{"formula": "Co(0001) under 1.5% of biaxial tension", "xc": "RPBE", "εd − EF of surface-layer Co [eV]": -1.34}